At the transition-state theory on optB88-vdW//r²SCAN+rVV10 level, the reaction Mo(CO)6 → Mo(CO)5* + CO* at a full inhibitor layer of butyltrihydroxysilane (bound by Si(nBu)(OH)3 → SiC4H11O3* + ½ H2; 5.6 per nm²), less one molecule per cell, on clean TiN(100) surface (1.78 nm² cell, gas at 10 Pa) (remark: not checked against measurements; a surface atom is drawn up, over an unknown barrier; from a constrained structure, not a true saddle; its electronic state is in doubt; the final products' energy is unknown; with estimated vibrations) shows a log10 of the net turnover frequency in s⁻¹ at 150 °C, neglecting competing reactions of -68.9, a log10 of the net turnover frequency in s⁻¹ at 250 °C, neglecting competing reactions of -56.1 and a log10 of the net turnover frequency in s⁻¹ at 350 °C, neglecting competing reactions of -47.4. According to transition-state theory on rev-vdW-DF2//r²SCAN+rVV10, the reaction CoCp2 → C10H9Co* + H* (by C-H scission; CoCp2 = bis(cyclopentadienyl)cobalt) on clean (110) facet of W (1.13 nm² cell, gas at 10 Pa) (remark: this method missed its lab check on sticking probabilities; the adsorbed molecule has a nearly broken bond) has a log10 of the net turnover frequency in s⁻¹ at 150 °C, neglecting competing reactions of 4.3, a log10 of the net turnover frequency in s⁻¹ at 250 °C, neglecting competing reactions of 4.2, a log10 of the net turnover frequency in s⁻¹ at 350 °C, neglecting competing reactions of 4.2 and a log10 of the net turnover frequency in s⁻¹ at 450 °C, neglecting competing reactions of 4.2.